DFT results

According to ωB97M-V with measured sublimation enthalpies, the reaction Ir(MeCp)(cod)(g) + 9/4 CH3OH(g) → Ir(s) + 7 C2H4(g) + 9/4 CO(g) (cod: 1,5-cyclooctadiene) (remark: this method missed its lab check) has an enthalpy change of the reaction at 298 K of 4.21 eV.
According to r2SCAN meta-GGA, S on O's site next to S on O's site in α-quartz SiO2 [P3221] (charge 0) (remark: such values missed their lab check) has an initial-state O 1s BE shift vs. pristine bulk (one atom, 5.2 Å from defect center) of -0.08 eV.
At the r2SCAN+rVV10//rev-vdW-DF2 level, RuO4* on H-precovered Ru(0001), 11.8 H nm⁻² (simulation cell of 1.02 nm² in the surface plane) (remark: the same calculation in rev-vdW-DF2 missed its lab check on clean surfaces; it may split as it lands; an adsorbed state may be short-lived; a ligand has nearly left the adsorbed molecule) shows a change in adsorption energy relative to the clean surface (positive = weaker binding) of 1.32 eV.
At the HSE06 on r2SCAN+rVV10 geometries level, a free-standing (100) film of 3 cation layers cut from body-centred tetragonal (P42/mnm) GaN (5.5 x 5.5 x 3.2 Å reference cell for hkl, uncovered surfaces) (remark: not checked against measurements; the k-mesh can miss a band edge) shows a depth of the bulk conduction band minimum below the mean vacuum level of the two faces of 3.10 eV.
At the r2SCAN+rVV10 level, La/Nb co-doped tetragonal HfO2 (P42/nmc) with 6.25% La and 6.25% Nb on the cation sites (fully relaxed Hf28La2Nb2O64 supercell, one special quasi-random structure) (remark: this method missed its lab check; the tetragonal cell is distorted, and is tetragonal only on average) shows an energy referenced to the polar Pca21 structure of 38.3 meV per formula unit.
At the r2SCAN meta-GGA level, an O atom (bonded to 2 Ga and 1 Zn; 3.25 Å from the defect) at interstitial H (charge -1; as a hydroxyl; nearest metals Ga at 2.4 Å, Ga at 2.5 Å, Zn at 2.6 Å, Zn at 2.7 Å and In at 2.8 Å) in amorphous 1:3:2 indium-gallium-zinc oxide (remark: such values missed their lab check; a learned potential made the glass; metals trap two of the electrons, and in HSE06 such forms are almost never as stable as charge +1) shows a ¹⁷O NMR quadrupolar coupling parameter C_Q of 5.45 MHz and a η (EFG) of 0.35.
According to RPBE on r2SCAN geometries, Rh on Ta's site in amorphous Ni50Ta50 (mean over sites) (remark: not checked against measurements; a learned potential made the glass; only 2 sites gave a value; sites were chosen for an easy hop of the host's atom) has a binding energy to a neighboring Ta vacancy (positive = attractive) of -0.35 eV and a vacancy exchange barrier with a neighboring Ta vacancy of 0.57 eV.
At the GGA-PBEsol level, tantalum cluster (n = 6) on a graphene support (adsorbed without reacting with the surface) (remark: the same calculation in r2SCAN+rVV10 missed its lab check; the program warned about an electronic state) shows an energy of the heaped or upright form less the flat-lying form of -2.91 eV.
At the transition-state theory on rev-vdW-DF2//r2SCAN+rVV10 level, the reaction Ru(chd)(CO)3 → C9H7O3Ru* + H* (by C-H scission, on the surface's metal atoms; Ru(chd)(CO)3 = tricarbonyl(1,3-cyclohexadiene)ruthenium) at a full inhibitor layer of butanal (bound by butanal → C4H7O* + ½ H2; 5.6 per nm²), less one molecule per cell, on clean (100) surface of TiN (1.78 nm² supercell, gas pressure 10 Pa) (remark: not checked against measurements; its electronic state is in doubt; with estimated vibrations) shows an Arrhenius activation energy of the reaction from the adsorbed state at 250 °C of 2.19 eV, a log10(k/s⁻¹) from the adsorbed state at 250 °C of -8.8 and a log10 of the reactive uptake coefficient at 250 °C of -23.5.
According to GGA-PBEsol, polar orthorhombic ZrO2 (space group 29) with cation-site Al at 6.25% and compensating O vacancies on 1.56% of the O sublattice ((111) film, biaxial strain ε = +1%, one Zr30Al2O63 quasirandom cell, lowest-lying unconstrained +P to −P path found, 32 f.u.) (remark: not checked against measurements) has a polarisation switching barrier of 26.0 meV per formula unit.
According to r2SCAN+rVV10 with HSE06 band edges, a Ge-on-Zn substitution (GeZn) in zinc-blende TeZn (under the most favourable growth conditions for the dopant, Δμ_Ge = 0 eV and Δμ_Zn = -0.93 eV relative to the elemental phases) (remark: not checked against measurements) has a formation energy at the VBM for charge state +2 of -0.08 eV, a formation energy at the VBM for charge state +1 of 0.33 eV, a formation energy at the VBM for charge state 0 of 1.19 eV, a formation energy at the VBM for charge state -1 of 3.53 eV, a formation energy at the VBM for charge state -2 of 5.70 eV and a midgap formation energy of 1.19 eV.
According to LDA on r2SCAN geometries, slip by [001] on (010) in SnO2 [P42/mnm] (between atomic planes 0.92 Å apart) (remark: not checked against measurements) has a γ_us (normal and lateral relaxation) of 2529 mJ/m².